First-principles data

crystal & symmetry & method & ε$_{2}$ at 3 eV excluding the intraband (Drude) term & ε$_{2}$ at 5 eV excluding the intraband (Drude) term \\
\hline
B1 Ca2 P1 Pt6 & Pmmn, no. 59 & r2SCAN & 12 & 6.5 \\